Crystal, Space group, Theory, Result
La2NCl3, Ibam, r2SCAN meta-GGA, nearest-neighbour La–N distance 2.36 Å; nearest-neighbour La–Cl distance 2.91 Å
Sr2Zn3O5, Immm, r2SCAN meta-GGA, nearest-neighbour Zn–O distance 1.94 Å; nearest-neighbour Sr–O distance 2.58 Å
FeCr2O4, Cmcm, r2SCAN+U, nearest-neighbour Cr–O distance 1.95 Å; nearest-neighbour Fe–O distance 2.06 Å
BiAsTeSe2, "R3m, no. 160", r2SCAN+rVV10, nearest-neighbour As–Te distance 2.81 Å; nearest-neighbour Bi–Se distance 2.85 Å; nearest-neighbour As–Se distance 2.89 Å
T′-La2PdO4, "I4/mmm, no. 139", r2SCAN meta-GGA, nearest-neighbour Pd–O distance 2.03 Å; nearest-neighbour La–O distance 2.39 Å
KSnAs, "P63mc, no. 186", r2SCAN+rVV10, nearest-neighbour Sn–As distance 2.72 Å; nearest-neighbour K–As distance 3.28 Å
SrZrSi2O7, P21/c, r2SCAN meta-GGA, nearest-neighbour Si–O distance 1.61 Å; nearest-neighbour Zr–O distance 2.00 Å; nearest-neighbour Sr–O distance 2.55 Å
double perovskite Ba2ScTaO6, -, r2SCAN meta-GGA, nearest-neighbour Ta–O distance 2.00 Å; nearest-neighbour Sc–O distance 2.12 Å; nearest-neighbour Ba–O distance 2.91 Å
Ag2Cr3SbS8, "R-3m, no. 166", r2SCAN meta-GGA, nearest-neighbour Ag–S distance 2.42 Å; nearest-neighbour Cr–S distance 2.42 Å; nearest-neighbour Sb–S distance 2.55 Å
SrSn2F6, C2/c, r2SCAN meta-GGA, nearest-neighbour Sn–F distance 2.08 Å; nearest-neighbour Sr–F distance 2.45 Å
YNi4P2, "P42/mnm, no. 136", r2SCAN meta-GGA, nearest-neighbour Ni–P distance 2.29 Å; nearest-neighbour Y–P distance 2.79 Å
Al2SnO5, "Cmcm, no. 63", r2SCAN meta-GGA, nearest-neighbour Al–O distance 1.81 Å; nearest-neighbour Sn–O distance 1.97 Å
SrCaF4, R-3m, r2SCAN meta-GGA, nearest-neighbour Ca–F distance 2.34 Å; nearest-neighbour Sr–F distance 2.47 Å
Ba2AgCuTe2F2, "P-4m2, no. 115", r2SCAN meta-GGA, nearest-neighbour Ba–F distance 2.67 Å; nearest-neighbour Ag–Te distance 2.80 Å; nearest-neighbour Cu–Te distance 2.80 Å
LiAgV2O4F4, "P2/c, no. 13", r2SCAN meta-GGA, nearest-neighbour V–O distance 1.61 Å; nearest-neighbour V–F distance 1.84 Å; nearest-neighbour Li–F distance 1.99 Å; nearest-neighbour Ag–O distance 2.33 Å
NdBr3, Cmcm, r2SCAN+rVV10, nearest-neighbour Nd–Br distance 2.91 Å
LiSr3NbO6, R-3c, r2SCAN meta-GGA, nearest-neighbour Nb–O distance 2.00 Å; nearest-neighbour Li–O distance 2.30 Å; nearest-neighbour Sr–O distance 2.48 Å
CrAs2F, "C2, no. 5", r2SCAN meta-GGA, nearest-neighbour Cr–F distance 1.93 Å; smallest arsenic–arsenic separation d_min 2.44 Å
bismuth disulfide (BiS2), "C2/m, no. 12", r2SCAN+rVV10, smallest sulfur–sulfur separation d_min 2.12 Å; nearest-neighbour Bi–S distance 2.61 Å
ScB2C2, "Pbam, no. 55", r2SCAN meta-GGA, smallest carbon–carbon separation d_min 1.45 Å; nearest-neighbour B–C distance 1.54 Å; nearest-neighbour Sc–C distance 2.42 Å
ZrTiSe4, P2/m, r2SCAN+rVV10, nearest-neighbour Ti–Se distance 2.58 Å; nearest-neighbour Zr–Se distance 2.67 Å
Sr4P2Se, "Fd-3m, no. 227", r2SCAN+rVV10, nearest-neighbour Sr–P distance 3.02 Å; nearest-neighbour Sr–Se distance 3.06 Å
B2 FeCo, "Pm-3m, no. 221", r2SCAN meta-GGA, nearest-neighbour Fe–Co distance 2.46 Å
Rb2Se2O7, "C2/c, no. 15", r2SCAN meta-GGA, nearest-neighbour Se–O distance 1.61 Å; nearest-neighbour Rb–O distance 2.87 Å